DFT results

Within optB88-vdW, Co4Ni3Pt3Cu2 [No. 139] (remark: doubtful: it includes the strain energy of another functional's geometry) is found to have an energy of mixing from Co2Pt3Cu and Co2Ni3Cu in the P4/mmm structure of -19.78 meV/atom.